DFT results

Calculations on a native P interstitial in cubic InP in F-43m (charge -1, atom: In with 4 P at 2.46 to 2.59 Å, 2.5 Å from the defect) with DFT-r2SCAN yield an In Bader charge q (ground state) of 0.78 e and a Δq_Bader(In) relative to the pristine bulk of -0.04 e.
Calculations on the complex formed by a C atom occupying an O lattice site and a F atom occupying an O lattice site in bixbyite In2O3 in Ia-3 (charge state -1) with DFT-r2SCAN yield a Bader partial charge q on one indium atom lying 1.7 Å from the defect center of 1.69 e, a Bader partial charge q on one indium atom lying 1.9 Å from the defect center of 1.68 e, an average net Bader charge of 2 oxygen atoms at a distance of 2.9 Å from the defect centre of -1.29 e, a Bader partial charge q on one oxygen atom lying 3.1 Å from the defect center of -1.30 e, a Bader charge of one In atom 3.1 Å from the defect center (lower value of the 2 types at that distance) of 1.73 e and a Bader charge on a single In atom at 3.1 Å from the defect centre, the higher of 2 distinct values there of 1.94 e.